DFT results

formula & symmetry & case & experiment & theory & remark & result \\
\hline
monoclinic Be2ZnSe3(010) slab & No. 9 & 5.6 Å thick film & - & GW (G₀W₀@PBEsol) & - & calculated direct band gap 4.111 eV \\
orthorhombic In3N2P(100) slab & No. 44 & 5.6 Å thick film & - & HSE06 & - & calculated direct band gap 1.642 eV \\
Sb2SSeI2 & Pm & sheet, 3 layers & - & HISS+SOC & - & calculated direct band gap 1.627 eV; harmonic mean of the directional hole effective masses 0.974 m0 \\
Rb4BeP2 & R-3m & - & - & r2SCAN+SOC & - & calculated direct band gap 1.417 eV \\
trigonal GaB3N3P & No. 156 & - & - & HSE12s & - & calculated direct band gap 1.704 eV \\
monoclinic CsHgFCl2(010) slab & No. 11 & 9.0 Å thick film & - & LDA & doubtful: the cells may differ in a second way, such as a distortion that only some of them made, so their differences needn't come from the stated change & calculated direct band gap 2.724 eV \\
monoclinic Ag2Zn2TeO6(010) slab & No. 12 & 13.8 Å thick film & - & HSE06 & - & calculated direct band gap 2.417 eV \\
monoclinic K2CdSbH(100) slab & No. 11 & 14.1 Å thick film & - & HSE06 & - & calculated direct band gap 1.276 eV \\
rhombohedral ordered InP0.75As0.25(11-20) slab & No. 160 & 8.4 Å thick film & - & r2SCAN & - & calculated direct band gap 1.496 eV \\
tetragonal Pb3SnSe4(110) slab & No. 123 & 9.1 Å thick film & - & GW (G₀W₀@r2SCAN) & - & calculated direct band gap 0.922 eV \\
orthorhombic YInO3(001) slab & No. 62 & 10.9 Å thick film & - & HISS & - & calculated direct band gap 4.096 eV \\
ZnSe & P42/mnm & (100) surface, 10.3 Å film & bulk ZnSe (F-43m): band gap = 2.7 eV (bulk) & HSEsol & - & calculated direct band gap 2.817 eV \\
GaAlSe3 & R3c & - & - & GW (G₀W₀@r2SCAN) & - & calculated direct band gap 1.344 eV \\
rhombohedral ScInSe2(11-20) slab & No. 160 & 3.8 Å thick film & - & HISS+SOC & - & calculated direct band gap 2.928 eV \\
tetragonal GaAl4N2P3 & No. 119 & - & - & HISS & - & calculated direct band gap 1.007 eV \\
orthorhombic BaMg2O3(100) slab & No. 71 & 7.1 Å thick film & - & PBEsol & - & calculated direct band gap 2.771 eV \\
trigonal ordered In0.5Al0.5As(11-20) slab & No. 156 & 4.1 Å thick film & - & GW (G₀W₀@r2SCAN) & - & calculated direct band gap 3.382 eV \\
tetragonal ordered PbSe0.75Te0.25(110) slab & No. 123 & 12.4 Å thick film & - & PBEsol & - & calculated direct band gap 0.694 eV \\
monoclinic ordered CdS0.75Te0.25 & No. 8 & - & - & vdW-DF3-opt1 & - & calculated direct band gap 0.228 eV \\
orthorhombic InGaNAs & No. 26 & - & - & HSE06 & - & calculated direct band gap 0.381 eV \\
monoclinic ordered HfS1.5Te0.5 & No. 12 & - & - & r2SCAN-L & - & calculated direct band gap 0.339 eV \\
monoclinic AgAsO3(110) slab & No. 12 & 16.3 Å thick film & - & HISS & - & calculated direct band gap 2.986 eV \\
triclinic ordered In0.5Al0.5Se(100) slab & No. 2 & 9.9 Å thick film & - & PBEsol & - & calculated direct band gap 1.474 eV \\
Cs2Li3Br5 & C2/m & - & - & HSE06 & - & calculated direct band gap 5.552 eV \\
rhombohedral ordered Mg0.5Cd0.5S0.5Te0.5 & No. 160 & - & - & HSE06 & - & calculated direct band gap 1.213 eV \\
TiWO5 & Cm & - & - & HISS & - & calculated direct band gap 4.212 eV \\
tetragonal ordered In0.8Al0.2P0.6Sb0.4(100) slab & No. 119 & 4.3 Å thick film & - & HSE06 & - & calculated direct band gap 1.539 eV \\
monoclinic BeZnS2(11-20) slab & No. 8 & 7.2 Å thick film & - & MS1 & - & calculated direct band gap 3.851 eV \\
tetragonal OsAl2 & No. 139 & - & - & HSE12 & - & calculated direct band gap 2.374 eV \\
hexagonal CsScS2(11-20) slab & No. 194 & 3.8 Å thick film & - & HSE06 & - & calculated direct band gap 3.834 eV \\
orthorhombic Cs2AgCl(001) slab & No. 63 & 4.9 Å thick film & - & HISS & - & calculated direct band gap 1.205 eV \\
Al2PN & Cm & (010) surface, 10.4 Å film & - & HSE06@PBE & - & calculated direct band gap 3.499 eV \\